r2SCAN run on wurtz-kesterite Li2ZnSnS4 finished: Bader partial charge averaged over Li sites = 0.89 e, Bader partial charge averaged over Zn sites = 0.97 e, Bader partial charge averaged over Sn sites = 1.63 e, Bader partial charge averaged over S sites = -1.09 e
r2SCAN run on V4Cr2Ga3C3 [No. 15] finished: Bader partial charge averaged over V sites = 1.25 e, Bader partial charge averaged over Cr sites = 0.92 e, Bader partial charge averaged over Ga sites = -0.56 e, Bader partial charge averaged over C sites = -1.72 e
r2SCAN+rVV10 run on Ba3Au2Sb2 [No. 12] finished: Bader partial charge averaged over Ba sites = 1.29 e, Bader partial charge averaged over Au sites = -0.81 e, Bader partial charge averaged over Sb sites = -1.12 e
r2SCAN+rVV10 run on BaLa4Se6 [No. 63] finished: Bader partial charge averaged over Ba sites = 1.46 e, Bader partial charge averaged over La sites = 1.69 e, Bader partial charge averaged over Se sites = -1.37 e
r2SCAN run on Gd2SnS5 [Pbam] finished: Bader partial charge averaged over Gd sites = 1.94 e, Bader partial charge averaged over Sn sites = 1.70 e, Bader partial charge averaged over S sites = -1.12 e
r2SCAN run on Ba2RuPdGa6 [No. 166] finished: Bader partial charge averaged over Ba sites = 1.21 e, Bader partial charge averaged over Ru sites = -0.94 e, Bader partial charge averaged over Pd sites = -0.99 e, Bader partial charge averaged over Ga sites = -0.08 e
r2SCAN+rVV10 run on AgTaCl6 [R-3] finished: Bader partial charge averaged over Ag sites = 0.69 e, Bader partial charge averaged over Ta sites = 2.59 e, Bader partial charge averaged over Cl sites = -0.55 e
r2SCAN run on SmCu2Sn2 [No. 129] finished: Bader partial charge averaged over Sm sites = 1.55 e, Bader partial charge averaged over Cu sites = -0.45 e, Bader partial charge averaged over Sn sites = -0.33 e
r2SCAN run on Cd4BeS5 [No. 82] finished: Bader partial charge averaged over Cd sites = 0.93 e, Bader partial charge averaged over Be sites = 1.68 e, Bader partial charge averaged over S sites = -1.08 e
r2SCAN+rVV10 run on Th5Bi3 [No. 193] finished: Bader partial charge averaged over Th sites = 0.93 e, Bader partial charge averaged over Bi sites = -1.54 e
r2SCAN run on La4AuIn3 [No. 123] finished: Bader partial charge averaged over La sites = 1.25 e, Bader partial charge averaged over Au sites = -1.48 e, Bader partial charge averaged over In sites = -1.17 e
r2SCAN run on Mg4RhAg2 [No. 166] finished: Bader partial charge averaged over Mg sites = 1.51 e, Bader partial charge averaged over Rh sites = -2.06 e, Bader partial charge averaged over Ag sites = -1.98 e
r2SCAN run on BaCa2Ga [No. 63] finished: Bader partial charge averaged over Ba sites = 0.94 e, Bader partial charge averaged over Ca sites = 0.94 e, Bader partial charge averaged over Ga sites = -2.83 e
r2SCAN+rVV10 run on Ca6PtAs2 [No. 189] finished: Bader partial charge averaged over Ca sites = 1.30 e, Bader partial charge averaged over Pt sites = -3.38 e, Bader partial charge averaged over As sites = -2.20 e
r2SCAN run on VIrGa [No. 63] finished: Bader partial charge averaged over V sites = 0.98 e, Bader partial charge averaged over Ir sites = -1.33 e, Bader partial charge averaged over Ga sites = 0.36 e
r2SCAN+rVV10 run on Rb2YbMgAs2 [No. 115] finished: Bader partial charge averaged over Rb sites = 0.71 e, Bader partial charge averaged over Yb sites = 1.31 e, Bader partial charge averaged over Mg sites = 1.51 e, Bader partial charge averaged over As sites = -2.12 e
r2SCAN run on Sr2Cu [No. 12] finished: Bader partial charge averaged over Sr sites = 0.85 e, Bader partial charge averaged over Cu sites = -1.71 e
r2SCAN run on Pd2Zn3Al [No. 15] finished: Bader partial charge averaged over Pd sites = -1.02 e, Bader partial charge averaged over Zn sites = 0.16 e, Bader partial charge averaged over Al sites = 1.55 e
r2SCAN run on Li3B5O8(OH)2 [No. 92] finished: Bader partial charge averaged over Li sites = 0.91 e, Bader partial charge averaged over H sites = 0.61 e, Bader partial charge averaged over B sites = 2.43 e, Bader partial charge averaged over O sites = -1.61 e
r2SCAN run on ordered BaIn0.5Al0.5 [No. 38] finished: Bader partial charge averaged over Ba sites = 1.09 e, Bader partial charge averaged over In sites = -1.30 e, Bader partial charge averaged over Al sites = -0.88 e
r2SCAN run on Y2RuZn [Fm-3m] finished: Bader partial charge averaged over Y sites = 1.50 e, Bader partial charge averaged over Ru sites = -2.04 e, Bader partial charge averaged over Zn sites = -0.97 e
r2SCAN run on ZrMnNiSi2 [No. 119] finished: Bader partial charge averaged over Zr sites = 1.62 e, Bader partial charge averaged over Mn sites = 0.25 e, Bader partial charge averaged over Ni sites = -0.53 e, Bader partial charge averaged over Si sites = -0.67 e
r2SCAN+rVV10 run on C4S3Cl4 [P-1] finished: Bader partial charge averaged over C sites = -0.08 e, Bader partial charge averaged over S sites = 0.38 e, Bader partial charge averaged over Cl sites = -0.20 e
r2SCAN run on CoPt5 [No. 123] finished: Bader partial charge averaged over Co sites = 0.64 e, Bader partial charge averaged over Pt sites = -0.13 e
r2SCAN run on Sr2MgAg6 [No. 164] finished: Bader partial charge averaged over Sr sites = 1.37 e, Bader partial charge averaged over Mg sites = 1.32 e, Bader partial charge averaged over Ag sites = -0.68 e
r2SCAN run on ScZn2Ge2 [No. 63] finished: Bader partial charge averaged over Sc sites = 1.49 e, Bader partial charge averaged over Zn sites = -0.02 e, Bader partial charge averaged over Ge sites = -0.72 e
r2SCAN run on TiCoIrIn [No. 216] finished: Bader partial charge averaged over Ti sites = 1.49 e, Bader partial charge averaged over Co sites = -0.22 e, Bader partial charge averaged over Ir sites = -1.72 e, Bader partial charge averaged over In sites = 0.45 e
r2SCAN run on Ba5V2O4S8 [No. 64] finished: Bader partial charge averaged over Ba sites = 1.56 e, Bader partial charge averaged over V sites = 1.94 e, Bader partial charge averaged over O sites = -1.07 e, Bader partial charge averaged over S sites = -0.92 e
r2SCAN+U run on NaSrCrF6 [No. 14] finished: Bader partial charge averaged over Na sites = 0.91 e, Bader partial charge averaged over Sr sites = 1.75 e, Bader partial charge averaged over Cr sites = 2.05 e, Bader partial charge averaged over F sites = -0.79 e
r2SCAN run on Ti2VRu [No. 123] finished: Bader partial charge averaged over Ti sites = 1.15 e, Bader partial charge averaged over V sites = -0.49 e, Bader partial charge averaged over Ru sites = -1.80 e
r2SCAN run on pyrite CuS2 finished: Bader partial charge averaged over Cu sites = 0.68 e, Bader partial charge averaged over S sites = -0.34 e
r2SCAN run on Ba2AgPtO6 [I4/m] finished: Bader partial charge averaged over Ag sites = 1.01 e, Bader partial charge averaged over Ba sites = 1.62 e, Bader partial charge averaged over Pt sites = 1.92 e, Bader partial charge averaged over O sites = -1.03 e